DFT results

Formula; Space group; Method; Result
Sn2PdBa3O9; P-3m1, No. 164; r²SCAN; "m_e* (DOS) 1.1 m_0; effective density of states at the conduction band edge at 300 K 2.8e+19 cm⁻³; spacing of the two lowest CBs 1.35 eV; effective mass of a hole (m*_h) 5.4 m_0; hole DOS mass m_dh 13 m_0; effective density of states for holes at T = 300 K 1.1e+21 cm⁻³"
YEr2Cs3S6; C2/m, No. 12; r2SCAN+rVV10; "m_e* (DOS) 1.1 m_0; effective density of states at the conduction band edge at 300 K 3.1e+19 cm⁻³; spacing of the two lowest CBs 0.60 eV; effective mass of a hole (m*_h) 0.98 m_0; hole DOS mass m_dh 1.9 m_0; effective density of states for holes at T = 300 K 6.6e+19 cm⁻³"
C12H8FN2O2V; P-1, No. 2; r2SCAN+rVV10; "m_e* (DOS) 7.9 m_0; effective density of states at the conduction band edge at 300 K 5.6e+20 cm⁻³; spacing of the two lowest CBs 0.09 eV; effective mass of a hole (m*_h) 6.9 m_0; hole DOS mass m_dh 6.1 m_0; effective density of states for holes at T = 300 K 3.8e+20 cm⁻³"
CoHfBr6; P-31c; r2SCAN+U+rVV10; "m_e* (DOS) 14 m_0; effective density of states at the conduction band edge at 300 K 1.4e+21 cm⁻³; CB1–CB2 separation within the CBM spin channel 0.52 eV; effective mass of a hole (m*_h) 3.9 m_0; hole DOS mass m_dh 7.8 m_0; effective density of states for holes at T = 300 K 5.5e+20 cm⁻³"
elpasolite YNaRb2F6; -; r²SCAN; "m_e* (DOS) 0.51 m_0; effective density of states at the conduction band edge at 300 K 9.2e+18 cm⁻³; spacing of the two lowest CBs 1.51 eV; effective mass of a hole (m*_h) 5.9 m_0; hole DOS mass m_dh 20 m_0; effective density of states for holes at T = 300 K 2.2e+21 cm⁻³"
TlMnBr3; Pnma; r2SCAN+U+rVV10; "m_e* (DOS) 1.5 m_0; effective density of states at the conduction band edge at 300 K 4.6e+19 cm⁻³; CB1–CB2 separation within the CBM spin channel 0.00 eV; effective mass of a hole (m*_h) 1.6 m_0; hole DOS mass m_dh 1.8 m_0; effective density of states for holes at T = 300 K 5.9e+19 cm⁻³"
Sr4As2Te; Fd-3m, No. 227; r2SCAN+rVV10; "m_e* (DOS) 0.38 m_0; effective density of states at the conduction band edge at 300 K 6e+18 cm⁻³; spacing of the two lowest CBs 0.87 eV; effective mass of a hole (m*_h) 3.2 m_0; hole DOS mass m_dh 8.7 m_0; effective density of states for holes at T = 300 K 6.5e+20 cm⁻³"
TbTmGeCl2; P3m1; r2SCAN+rVV10; "m_e* (DOS) 0.99 m_0; effective density of states at the conduction band edge at 300 K 2.5e+19 cm⁻³; spacing of the two lowest CBs 2.45 eV; effective mass of a hole (m*_h) 0.96 m_0; hole DOS mass m_dh 2.3 m_0; effective density of states for holes at T = 300 K 8.8e+19 cm⁻³"
CdSn2F6·6H2O; P-1, No. 2; r2SCAN+rVV10; "m_e* (DOS) 1.0 m_0; effective density of states at the conduction band edge at 300 K 2.7e+19 cm⁻³; spacing of the two lowest CBs 0.95 eV; effective mass of a hole (m*_h) 5.5 m_0; hole DOS mass m_dh 7.1 m_0; effective density of states for holes at T = 300 K 4.7e+20 cm⁻³"
LiGa3I4; I4/mmm; r2SCAN+rVV10; "m_e* (DOS) 0.49 m_0; effective density of states at the conduction band edge at 300 K 8.6e+18 cm⁻³; spacing of the two lowest CBs 0.09 eV; effective mass of a hole (m*_h) 0.22 m_0; hole DOS mass m_dh 0.33 m_0; effective density of states for holes at T = 300 K 4.8e+18 cm⁻³"
SnSb2O6; P-31m, No. 162; r²SCAN; "m_e* (DOS) 0.38 m_0; effective density of states at the conduction band edge at 300 K 5.9e+18 cm⁻³; spacing of the two lowest CBs 2.72 eV; effective mass of a hole (m*_h) 0.65 m_0; hole DOS mass m_dh 1.0 m_0; effective density of states for holes at T = 300 K 2.6e+19 cm⁻³"
TmPr2K3Te6; C2/m, No. 12; r2SCAN+rVV10; "m_e* (DOS) 1.4 m_0; effective density of states at the conduction band edge at 300 K 4e+19 cm⁻³; spacing of the two lowest CBs 0.16 eV; effective mass of a hole (m*_h) 0.55 m_0; hole DOS mass m_dh 0.98 m_0; effective density of states for holes at T = 300 K 2.4e+19 cm⁻³"
MnSr2NaH6; Fm-3m, No. 225; r²SCAN; "m_e* (DOS) 4.1 m_0; effective density of states at the conduction band edge at 300 K 2.1e+20 cm⁻³; spacing of the two lowest CBs 0.71 eV; effective mass of a hole (m*_h) 16 m_0; hole DOS mass m_dh 49 m_0; effective density of states for holes at T = 300 K 8.7e+21 cm⁻³"
C16H14Cl2Mo2N6O5; P-1; r2SCAN+rVV10; "m_e* (DOS) 12 m_0; effective density of states at the conduction band edge at 300 K 1.1e+21 cm⁻³; spacing of the two lowest CBs 0.56 eV; effective mass of a hole (m*_h) 5.5 m_0; hole DOS mass m_dh 6.0 m_0; effective density of states for holes at T = 300 K 3.7e+20 cm⁻³"
Fr4O5Te; I4; r2SCAN+rVV10; "m_e* (DOS) 0.35 m_0; effective density of states at the conduction band edge at 300 K 5.2e+18 cm⁻³; spacing of the two lowest CBs 2.72 eV; effective mass of a hole (m*_h) 36 m_0; hole DOS mass m_dh 18 m_0; effective density of states for holes at T = 300 K 1.9e+21 cm⁻³"
C20H22CuN4O8; P-1, No. 2; r2SCAN+rVV10; "m_e* (DOS) 12 m_0; effective density of states at the conduction band edge at 300 K 9.9e+20 cm⁻³; CB1–CB2 separation within the CBM spin channel 1.03 eV; exchange splitting between the conduction band minima of the two spin channels 1.04 eV; effective mass of a hole (m*_h) 3.2 m_0; hole DOS mass m_dh 3.4 m_0"